Compound; Space group; System; Method; Result; observed
KLaHf2O6; I-42m, tetragonal; under uniaxial strain of +3% in the [001] direction; GGA-PBEsol; "lattice parameter a 5.639 angstrom; c 8.572 angstrom; density ρ 7.687 g/cm³; nearest-neighbor distance averaged over all atoms 2.192 angstrom; min. K–1NN distance 2.802 angstrom; distance from K to its farthest first-shell neighbor 3.542 angstrom"; -
MgPbZr2S6; Pmm2, orthorhombic; -0.5% equibiaxial strain in (100); GGA-PBEsol; "lattice parameter a 4.345 angstrom; lattice constant b 9.913 angstrom; c 6.259 angstrom; density ρ 3.735 g/cm³; nearest-neighbor distance averaged over all atoms 2.434 angstrom; min. Zr–1NN distance 2.317 angstrom"; -
BiO2; P42/mnm, tetragonal; -; r²SCAN; "lattice parameter a 5.111 angstrom; c 3.540 angstrom; density ρ 8.657 g/cm³; nearest-neighbor distance averaged over all atoms 2.223 angstrom; min. Bi–1NN distance 2.223 angstrom; distance from Bi to its farthest first-shell neighbor 2.251 angstrom"; -
Ba2ScGaO4F2; I4/mmm; +1% biaxial strain in the (110) plane; LDA; "lattice parameter a 5.644 angstrom; c 8.300 angstrom; density ρ 6.173 g/cm³; nearest-neighbor distance averaged over all atoms 2.148 angstrom; min. F–1NN distance 2.062 angstrom; distance from F to its farthest first-shell neighbor 2.089 angstrom"; -
AlB7P8; P-6m2, hexagonal; -; PBE+D3(BJ); "lattice parameter a 6.599 angstrom; c 6.860 angstrom; density ρ 2.249 g/cm³; nearest-neighbor distance averaged over all atoms 1.884 angstrom"; -
rutile SnO2; P42/mnm; +1.2% biaxial strain in the (110) plane; GGA-PBE; "lattice parameter a 4.851 angstrom; c 3.281 angstrom; density ρ 6.483 g/cm³; nearest-neighbor distance averaged over all atoms 2.101 angstrom; min. O–1NN distance 2.091 angstrom; distance from O to its farthest first-shell neighbor 2.123 angstrom"; "unstrained SnO2 (P42/mnm): density 7 g/cm³ (288 to 298 K); unstrained SnO2 (tetragonal, P42/mnm): a = 4.737, c = 3.186 Å"
Ag2PNS4; Cm; +0.8% biaxial strain in the (001) plane; PBE+D3(BJ); "lattice parameter a 9.431 angstrom; lattice constant b 3.515 angstrom; c 9.062 angstrom; density ρ 4.312 g/cm³; nearest-neighbor distance averaged over all atoms 2.029 angstrom; min. N–1NN distance 1.643 angstrom"; -
Ru3Ir; Pmm2; -; r²SCAN; "lattice parameter a 2.715 angstrom; lattice constant b 4.293 angstrom; c 4.709 angstrom; density ρ 14.99 g/cm³; nearest-neighbor distance averaged over all atoms 2.656 angstrom; min. Ir–1NN distance 2.661 angstrom"; -